We ran PBEsol on Ni impurity at the fcc-Cu Σ13(510)[001] STGB (one solute atom per 0.98 nm²) (remark: the same calculation in r2SCAN missed its lab check) and found that its segregation energy from a substitutional site in bulk Cu (negative if bound) (most stable site) is 0.01 eV.